| formula | space group | system | functional | γ_surf [J/m2] |
|---|---|---|---|---|
| CaLaBiO2F4 | I4mm | (101) surface plane | r2SCAN meta-GGA | 0.7 |
| Ti17N18 | P3m1 | (0001) surface plane | r2SCAN+rVV10 | 0.8 |
| AlB2-type TiB2 | P6/mmm | (0001) surface | r2SCAN meta-GGA | 4.4 |
| Mg29Ga2Te32 | P-42m | (110) surface plane | r2SCAN+rVV10 | 0.5 |
| TbBeP | P63/mmc | (11-24) surface plane | r2SCAN meta-GGA | 1.4 |
| AgAu3Sc4O8 | R-3m | (20-25) surface plane | DFT (PBEsol) | 1.1 |
| SmAu4Si2 | Cmmm | (151) surface plane | r2SCAN meta-GGA | 1.0 |
| CuScI4 | C2/m | (001) surface plane | r2SCAN+D4 | 0.1 |